- LT-GePtTi, -1.6% biaxial strain in the (001) plane: AM05 volume 17 Å³/atom
- rhombohedral Ag3K3Sb2 in R-3m: GGA-PBEsol elastic Debye temperature θ_D 163.5 K